Calculated properties

Task: estimate the B2GP-PLYP-D3(BJ)//ωB97X-D3(BJ) result for the gas-phase dissociation InMe2(CF3) → InMe2 + CF3 (remark: not checked against measurements).
Answer: bond dissociation energy at 0 K 2.74 eV

Q: What does ωB97M-V//ωB97X-D3(BJ) give for the gas-phase dissociation InMe2(OH2) → InMe(OH2) + CH3 (remark: not checked against measurements)?
A: The bond dissociation energy at 0 K is 1.18 eV.

Q: What does B2GP-PLYP-D3(BJ)//ωB97X-D3(BJ) give for the gas-phase dissociation HfCl4(py) → HfCl3(py) + Cl (py: pyridine) (remark: not checked against measurements)?
A: The bond dissociation energy at 0 K is 4.87 eV.

Task: estimate the B2GP-PLYP-D3(BJ)//ωB97X-D3(BJ) result for the gas-phase dissociation TiCp(NH2)3 → Ti(NH2)3 + Cp (remark: not checked against measurements).
Answer: bond dissociation energy at 0 K 3.58 eV

Task: estimate the B2GP-PLYP-D3(BJ)//ωB97X-D3(BJ) result for the gas-phase dissociation GaMe(OiPr) → GaMe + OiPr (remark: not checked against measurements).
Answer: bond dissociation energy at 0 K 2.46 eV

Q: What does ωB97M-V//ωB97X-D3(BJ) give for the gas-phase dissociation InHFCl → InHCl + F (remark: not checked against measurements)?
A: The bond dissociation energy at 0 K is 4.80 eV.

Q: What does r²SCAN-D4//ωB97X-D3(BJ) give for the gas-phase dissociation Ru(dmbd)(CO)3 → Ru(CO)3 + dmbd (dmbd: 2,3-dimethylbutadiene) (remark: not checked against measurements)?
A: The bond dissociation energy at 0 K is 2.84 eV.

Task: estimate the CCSD(T)//ωB97X-D3(BJ) result for the gas-phase dissociation ZnH(NEt2) → ZnH + NEt2 (remark: not checked against measurements).
Answer: bond dissociation energy at 0 K 3.34 eV